First-principles data

Calculations on an unsupported (110) slab of rutile GeO₂ (space group P42/mnm) containing 4 cation layers (at +2% biaxial strain, bare) with one-shot HSE06 on r2SCAN+rVV10 orbitals and geometries (remark: not checked against measurements; the k-mesh can miss a band edge) yield an ionisation potential averaged over the two faces of 9.06 eV, an electron affinity averaged over both surfaces of 6.09 eV and a calculated VBM–CBM gap (counting any surface states) of 2.97 eV.
Calculations on a slab model of the orthorhombic Pca21 HfO₂ (101) surface (free-standing, 8 cation layers) (polar axis c, with 1 × (3 O replaced by 2 N) on each face per 36 Å² cell, faces named by its polarization as cut) with r2SCAN+rVV10 (remark: not checked against measurements; the film left that phase as it relaxed, and what it became depends on the search; the k-mesh can miss a band edge) yield an ionization potential of the positively poled surface of 5.40 eV, an ionization potential (IP) of the negative polar face of 5.39 eV, an EA (positive polar face) of 1.38 eV, an electron affinity χ of the negatively poled surface of 1.37 eV and a calculated VBM–CBM gap (counting any surface states) of 4.01 eV.
Calculations on a freestanding (110)-oriented monoclinic ZrO₂ (P21/c) thin film with a thickness of 8 cation layers (at +3% biaxial strain, bare) with one-shot HSE06 on r2SCAN+rVV10 orbitals and geometries (remark: this method missed its lab check; the k-mesh can miss a band edge) yield an E_vac − E_VBM(bulk) averaged over both surfaces of 6.82 eV.
Calculations on a freestanding (111)-oriented monoclinic Hf₀.₅Zr₀.₅O₂ (P21/c) thin film with a thickness of 5 cation layers (Hf and Zr in alternate planes, with 5 H2O taken up on each face per 49 Å² cell) with r2SCAN+rVV10 (remark: the same calculation in HSE06 missed its lab check; some molecules are loosely bound and turn easily; sensitive to the arrangement of H; the k-mesh can miss a band edge) yield an ionization energy (IE) from the bulk VBM to the higher of the two faces' vacuum levels of 5.47 eV and a bulk-based ionization potential (IP) of the surface with lower E_vac of 5.38 eV.
Calculations on a free-standing (110) film of 3 cation layers cut from zinc blende (F-43m) AlN (indexed on a 4.4 × 4.4 × 4.4 Å cell, bare) with HSE06 on r2SCAN+rVV10 geometries (remark: not checked against measurements; the k-mesh can miss a band edge) yield an ionisation potential averaged over the two faces of 5.84 eV, an electron affinity averaged over both surfaces of 3.04 eV and a calculated VBM–CBM gap (counting any surface states) of 2.79 eV.
With r2SCAN+rVV10, we obtain for an unsupported 8-cation-layer slab model of the (0001) surface of α-Al₂O₃ (corundum, R3̄c) (indexed on a 4.8 × 4.8 × 13.0 Å cell, with 1 × (O added as a peroxide) on each face per 20 Å² cell) (remark: not checked against measurements; the k-mesh can miss a band edge) an ionisation potential averaged over the two faces of 7.14 eV, an electron affinity averaged over both surfaces of 2.85 eV and a calculated VBM–CBM gap (counting any surface states) of 4.29 eV.
With one-shot HSE06 on r2SCAN+rVV10 orbitals and geometries, we obtain for a slab model of the orthorhombic Pca21 ZrO₂ (100) surface (free-standing, 6 cation layers) (polar axis c, 1×2 cell, bare, doped with 2 Al for Zr and 1 O vacancy per 51 Å² cell, dopants in the outermost cation layer) (remark: not checked against measurements; the k-mesh can miss a band edge) an IP (surface near the dopants) of 8.71 eV, an ionization energy I of the face farther from the dopants of 8.18 eV, a depth of the conduction band minimum below the vacuum level of the face near the dopants of 3.64 eV, an EA (far face) of 3.12 eV and a calculated VBM–CBM gap (counting any surface states) of 5.06 eV.
Calculations on a t-HfO₂ (101) slab in vacuum (P42/nmc, 6 cation layers) (indexed on a 3.6 × 3.6 × 5.2 Å cell, bare, doped with 1 Ba for Hf and 1 O vacancy per 45 Å² cell, dopants in the second cation layer) with r2SCAN+rVV10 (remark: not checked against measurements; the doped film is only metastable; the k-mesh can miss a band edge) yield an IP (surface near the dopants) of 6.57 eV, an ionization energy I of the face farther from the dopants of 7.16 eV, a depth of the conduction band minimum below the vacuum level of the face near the dopants of 2.24 eV, an EA (far face) of 2.83 eV and a calculated VBM–CBM gap (counting any surface states) of 4.33 eV.
With r2SCAN+rVV10, we obtain for a free-standing (110) film of 11 cation layers cut from zinc blende (F-43m) ZnO (indexed on a 4.5 × 4.5 × 4.5 Å cell, bare) (remark: the same calculation in HSE06 missed its lab check; the k-mesh can miss a band edge) an E_vac − E_VBM(bulk) averaged over both surfaces of 6.20 eV.
With HSE06 on r2SCAN+rVV10 geometries, we obtain for an unsupported 2-cation-layer slab model of the (112̄0) surface of α-Ga₂O₃ (corundum, R3̄c) (indexed on a 5.0 × 5.0 × 13.4 Å cell, bare) (remark: this method missed its lab check; it may have no barrier to the lower form; only metastable; the k-mesh can miss a band edge) an E_vac − E_VBM(bulk) averaged over both surfaces of 9.04 eV.
Calculations on a slab model of the orthorhombic Pca21 ZrO₂ (100) surface (free-standing, 6 cation layers) (polar axis c, 1×2 cell, bare, doped with 2 Gd for Zr and 1 O vacancy per 51 Å² cell, dopants in the middle layers) with r2SCAN+rVV10 (remark: not checked against measurements; the doped film is only metastable; the k-mesh can miss a band edge; 4f levels left out) yield an E_vac − E_VBM at the surface with the higher E_vac of 7.58 eV, an ionisation energy I measured to the lower of the slab's two vacuum levels of 7.24 eV, an electron affinity of the surface with the higher vacuum level of 3.88 eV, an electron affinity Eea of the termination with the lower vacuum energy of 3.54 eV and a calculated VBM–CBM gap (counting any surface states) of 3.70 eV.
Calculations on an isolated slab of 8 cation layers cleaved from bulk brookite TiO₂ parallel to (010) (indexed on a 9.2 × 5.4 × 5.1 Å cell, bare) with one-shot HSE06 on r2SCAN+rVV10 orbitals and geometries (remark: not checked against measurements; the k-mesh can miss a band edge) yield an ionisation potential averaged over the two faces of 8.23 eV.